Calculated properties

- MnZn (space group Pm-3m, no. 221): DFT (PBEsol) magnetic moment 1.39 μB/atom
- NaCrO2 (space group C2/m, no. 12): DFT (PBE) magnetic moment 0.00 μB/atom
- Sr2TiMnO6 (space group Fm-3m), +1.8% shear strain between [001] and [110]: DFT-LDA magnetic moment 0.30 μB/atom
- CaPdCoSb2 (space group P-4m2, no. 115): optB86b-vdW magnetic moment 0.00 μB/atom